formula & symmetry & method & density [g cm⁻³] & decomposition energy (negative if stable) [meV/atom] & cohesive energy E$_c$ [eV/atom] & D(E$_F$) [per eV per atom] \\
\hline
SnIrO$_4$ & P2/m, No. 10 & r²SCAN+rVV10 & 9.20 & 31 & 5.18 & 0.20 \\